{"formula": "interstitial-type O defect near the boundary of non-crystalline Al2O3 on non-crystalline InGaZn4O7", "case": "0.7 Å into the amorphous Al2O3 from interface 1, bonded to 1 Al + 3 Zn at charge +1, bonded to 1 Al + 1 Ga + 1 Zn at charge -2", "xc": "HSE06", "remark": "one site in one model; the defect moves or rebonds away from this site", "net spin polarization N↑ − N↓ in charge state 0 [μ_B]": 0.00, "shortest bond distance from the O atom, to a neighbouring Al, charge state 0 [Å]": 1.751, "IAO charge on the oxygen atom (q = 0) [e]": -0.98}
{"formula": "nitrogen on the oxygen site near the interface of SiO2 on polar-face GaN", "case": "2.3 Å into the amorphous SiO2 from interface 1, the Ga face, (0001), of GaN against SiO2, at a site bonded to 2 Si", "xc": "HSE06", "remark": "one site in one model", "net spin polarization N↑ − N↓ in charge state -1 [μ_B]": 0.00, "shortest bond distance from the N atom, to a neighbouring Si, charge state -1 [Å]": 1.733, "IAO charge on the nitrogen atom (q = -1) [e]": -1.06}
{"formula": "Si vacancy with N in place of C beside it near the interface of SiO2 on the polar faces of 4H-SiC", "case": "3.2 Å into the 4H-SiC from interface 1, the Si face, (0001), of 4H-SiC against SiO2", "xc": "HSE06", "remark": "one site in one model; the defect moves or rebonds away from this site; its rebonding leaves an atom further out short of a bond", "net spin polarization N↑ − N↓ in charge state +3 [μ_B]": 0.00}
{"formula": "N vacancy near the interface of SiO2 on Si3N4 (model 2)", "case": "4.9 Å into the amorphous Si3N4 from interface 2, at a site bonded to 3 Si", "xc": "HSE06", "remark": "one site in one model", "net spin polarization N↑ − N↓ in charge state 0 [μ_B]": 1, "d_min(Si–Si) across the vacancy, q = 0 [Å]": 2.37, "Hirshfeld spin population of the most spin-polarized atom, Si, charge state 0 [μ_B]": 0.29}
{"formula": "near-interfacial V_O defect with one Cl atom added, a-ZrO2 on a-Al2O3", "case": "0.1 Å into the amorphous Al2O3 from interface 1", "xc": "HSE06", "remark": "one site in one model", "net spin polarization N↑ − N↓ in charge state 0 [μ_B]": 1, "shortest bond distance from the Cl atom, to a neighbouring Al, charge state 0 [Å]": 2.238, "IAO charge on the chlorine atom (q = 0) [e]": -0.15, "Hirshfeld spin population of the most spin-polarized atom, Zr, charge state 0 [μ_B]": 0.36}
{"formula": "an O vacancy with added 2 F near the interface of HfSiO4 on Si(001)", "case": "0.4 Å into the amorphous HfSiO4 from interface 1, the upper (001) face of Si against HfSiO4", "xc": "HSE06", "remark": "one site in one model", "net spin polarization N↑ − N↓ in charge state 0 [μ_B]": 0.00}
{"formula": "O-for-N substitution at a threefold N bonded to two Si and one Ga, close to the interface between Si3N4 and the polar faces of Al0.25Ga0.75N", "case": "1.3 Å into the amorphous Si3N4 from interface 1, the metal face, (0001), of Al0.25Ga0.75N against Si3N4", "xc": "HSE06", "remark": "one site in one model", "net spin polarization N↑ − N↓ in charge state 0 [μ_B]": 0.00, "shortest bond distance from the O atom, to a neighbouring Si, charge state 0 [Å]": 1.674, "IAO charge on the oxygen atom (q = 0) [e]": -0.84}